{"formula": "p(2×2) asymmetric-dimer reconstruction of clean Ge(100)", "case": "surface Ge atom (bonded to 3 Ge, and to Si of the adsorbate; 0.5 Å below the adsorbate-free surface's top heavy atom) beside reacted SiCl4 (split into Cl3Si (on Ge) and Cl (on Ge)), 0.78 nm⁻² coverage", "xc": "r2SCAN+rVV10", "remark": "other products may be lower", "shortest Ge–Ge bond length [Å]": 2.45, "d_max(Ge–Ge) [Å]": 2.51, "bond length between surface Ge and adsorbate Si [Å]": 2.35}